With LAK, we obtain for Zr₈FeNi₃ [P422, No. 89] a N(E) within ~0.4 eV of E_F of 1.061 states/eV per atom.

With r2SCAN, we obtain for VPd₃ [Pm3̄m, No. 221] (remark: doubtful) a N(E) within ~0.4 eV of E_F of 0.960 states/eV per atom.

Calculations on TaNbW8Mo2 [Cm] with rSCAN yield a N(E) within ~0.4 eV of E_F of 0.410 states/eV per atom.

Calculations on Ti₂W₂Co₂CuPt [Fmmm, No. 69] with PBEsol yield a N(E) within ~0.4 eV of E_F of 0.922 states/eV per atom, a Voigt–Reuss–Hill shear modulus of 92.55 GPa, an isotropic Young's modulus in the Voigt–Reuss–Hill (VRH) scheme of 245.8 GPa, a Γ-point frequency of the computational cell's topmost phonon branch of 322.6 cm^-1, an enthalpy of mixing ΔH_mix from the Pmmm end members TiWCoPt and TiWCoCu of 12.24 meV per atom and a Poisson's ratio (Hill) of 0.328.

With HSE06, we obtain for GaAl₂NAs₂ [Cm, No. 8] a N(E) within ~0.4 eV of E_F of 0.059 states/eV per atom.

Calculations on ordered Ta₀.₅Nb₀.₅Co₅ [C2/m, No. 12] with r2SCAN yield a N(E) within ~0.4 eV of E_F of 0.747 states/eV per atom, a spin polarization around the Fermi energy of -51.72 %, a Γ-point frequency of the computational cell's topmost phonon branch of 286.1 cm^-1, a largest on-site spin moment of 1.754 Bohr magnetons and an enthalpy of mixing ΔH_mix from the Cmmm end members TaCo₅ and NbCo₅ of 0.130 meV per atom.

Calculations on V₃In [P4/mmm, No. 123] with HISS yield a N(E) within ~0.4 eV of E_F of 0.475 states/eV per atom and a Γ-point frequency of the computational cell's topmost phonon branch of 316.9 cm^-1.

With HSE06, we obtain for MoN [I4/mmm] (on the lattice of CrN) a N(E) within ~0.4 eV of E_F of 0.572 states/eV per atom and a Γ-point frequency of the computational cell's topmost phonon branch of 546.5 cm^-1.

Calculations on FePtPdCu [F222] with r²SCAN+rVV10 yield a N(E) within ~0.4 eV of E_F of 0.395 states/eV per atom, a spin polarization around the Fermi energy of -39.29 % and a largest on-site spin moment of 3.457 Bohr magnetons.

Calculations on Pt8B3C [P422] (on the lattice of Fe8B3C) with OFR2 yield a N(E) within ~0.4 eV of E_F of 0.352 states/eV per atom.

With HSE06, we obtain for Ni₂CuAl₃ [P2/m, No. 10] a N(E) within ~0.4 eV of E_F of 0.233 states/eV per atom.

With r2SCAN, we obtain for SrCaCoAl [Cm, No. 8] a N(E) within ~0.4 eV of E_F of 0.837 states/eV per atom and a Γ-point frequency of the computational cell's topmost phonon branch of 328.1 cm^-1.

With PBEsol, we obtain for ordered Ti₃Mo₀.₅W₀.₅Ge₂ [C2/m, No. 12] a N(E) within ~0.4 eV of E_F of 0.684 states/eV per atom, a Voigt–Reuss–Hill shear modulus of 72.17 GPa, an isotropic Young's modulus in the Voigt–Reuss–Hill (VRH) scheme of 188.7 GPa, a Poisson's ratio (Hill) of 0.307, a longitudinal wave velocity of the polycrystalline aggregate of 5.755 km/s and a polycrystalline transverse sound velocity of 3.034 km/s.

With BEEF-vdW, we obtain for BaInAl₃ [F222, No. 22] (remark: doubtful) a N(E) within ~0.4 eV of E_F of 0.289 states/eV per atom.

With LDA, we obtain for LiCoBr₄ [I4̄, No. 82] a N(E) within ~0.4 eV of E_F of 0.577 states/eV per atom and a largest on-site spin moment of 2.410 Bohr magnetons.

With BEEF-vdW, we obtain for TiCrN₂ [P4/mmm, No. 123] a N(E) within ~0.4 eV of E_F of 0.374 states/eV per atom, a spin polarization around the Fermi energy of -7.12 %, a Γ-point frequency of the computational cell's topmost phonon branch of 535.6 cm^-1 and a largest on-site spin moment of 2.468 Bohr magnetons.

With TASK, we obtain for ordered Zr₀.₇₅Ti₀.₂₅Te₂ [R3̄m, No. 166] (remark: doubtful) a N(E) within ~0.4 eV of E_F of 0.222 states/eV per atom.

With r2SCAN, we obtain for AgPd₂Pt₅ [Amm2, No. 38] a N(E) within ~0.4 eV of E_F of 1.298 states/eV per atom, a Voigt–Reuss–Hill shear modulus of 51.10 GPa, an isotropic Young's modulus in the Voigt–Reuss–Hill (VRH) scheme of 142.2 GPa, a Γ-point frequency of the computational cell's topmost phonon branch of 213.3 cm^-1, an enthalpy of mixing ΔH_mix from the Amm2 end members Ag₃Pt₅ and Pd₃Pt₅ of -6.526 meV per atom and a Poisson's ratio (Hill) of 0.392.

Calculations on TiZrSb [I4/mmm] with r2SCAN yield a N(E) within ~0.4 eV of E_F of 0.866 states/eV per atom and a Γ-point frequency of the computational cell's topmost phonon branch of 268.7 cm^-1.

Calculations on Cd₃Au₃Ag₂ [C2/m, No. 12] with r²SCAN+SOC yield a N(E) within ~0.4 eV of E_F of 0.272 states/eV per atom.

With r²SCAN+rVV10, we obtain for ordered Sr₀.₅Ca₀.₅Sb₂ [P1̄, No. 2] (+1% biaxial strain in the (001) plane, other dimensions held) a N(E) within ~0.4 eV of E_F of 0.255 states/eV per atom, a strain energy of 1.916 meV per atom and a mean in-plane normal stress in the tension-positive convention of 0.976 GPa.

With LDA, we obtain for YScAg2 [P4/mmm] a N(E) within ~0.4 eV of E_F of 0.946 states/eV per atom.

With r²SCAN+SOC, we obtain for VPt [P4/nmm, No. 129] a N(E) within ~0.4 eV of E_F of 0.852 states/eV per atom.

Calculations on CoPdSi [P4/nmm, No. 129] with r2SCAN yield a N(E) within ~0.4 eV of E_F of 0.797 states/eV per atom.